Calculated properties

| crystal | space group | system | theory | remark | result |
|---|---|---|---|---|---|
| SnCoRuMn | F-43m | - | DFT-PBEsol | - | bulk modulus 204 GPa |
| MgIn4Ga4 | I4/mmm | - | DFT-r2SCAN | doubtful | density of states within about 0.2 eV of the Fermi level 0.362 states/eV per atom |
| Al3CuNb2 | R-3m | - | PBEsol+DMFT | - | largest lasting moment of a d shell in the paramagnet 0.050 μB; largest instantaneous moment of a d shell 1.732 μB |
| FePSe | P2_1/c | neutral vacancy on the iron sublattice, supercell of 48 atoms | DFT-HSE06 | - | calculated widest gap near the Fermi level 0.789 eV |
| Mo3W3Ta2 | Pmm2 | niobium replacing molybdenum (next to 4 Mo, 2 Ta and 2 W), site fraction 1/12 | DFT-PBEsol | - | density of states within about 0.4 eV of the Fermi level 0.477 states/eV per atom |
| BiPd4As3 | Imm2 | - | r2SCAN+SOC | doubtful: it includes the strain energy of another functional's geometry | formation energy -0.30 eV per atom |
| n = 2 Ruddlesden–Popper Ti2Sr3O7 | - | cobalt replacing titanium, site fraction 1/4 | DFT-PBEsol | - | net spin moment of the cell 1 μB; largest spin moment on one atom 0.713 μB |
| (100)-oriented Mn2YPN surface | Cmcm | 5.4 Å thick film | DFT-HSE06 | - | magnetic moment 1.55 μB per atom |
| Au5Ag4Zn4 | P-1 | - | DFT-r2SCAN | - | lattice constant a 4.157 Å; lattice constant b 7.452 Å; lattice constant c 7.452 Å |
| CdBa2H6 | I4/mmm | neutral vacancy on the hydrogen sublattice (12-fold site), 45-atom supercell, referenced to the pure elements | SevenNet-0 (machine-learned potential) | - | formation energy -0.16 eV |
| Al5GaInP7 | R3m | neutral aluminum-on-phosphorus antisite (site 5 of 7), 42-atom supercell, referenced to the pure elements | DFT-PBEsol | - | formation energy 3.98 eV |
| TiHfAsP | P6_3mc | selenium replacing phosphorus, site fraction 1/8 | r2SCAN+rVV10 | - | density of states within about 0.4 eV of the Fermi level 0.350 states/eV per atom |
| Cr2La2C3 | C2/m | copper replacing chromium, site fraction 1/8 | vdW-DF-cx | doubtful: it includes the strain energy of another functional's geometry | substitution energy 1.28 eV |
| (11-20)-oriented HgCd4S2Se3 surface | R3m | 8.5 Å thick film | DFT-HSE06 | - | ionization energy 6.28 eV |
| (110)-oriented NiPt4Fe5 surface | Pmmm | 8.6 Å thick film | DFT-HSE06 | - | work function 4.83 eV |
| MnMoWV | F-43m | neutral vanadium-on-manganese antisite, 32-atom supercell, referenced to the pure elements | SOGGA | doubtful: the cells may be in different spin or electronic states, so their differences needn't come from the stated change | formation energy -0.18 eV |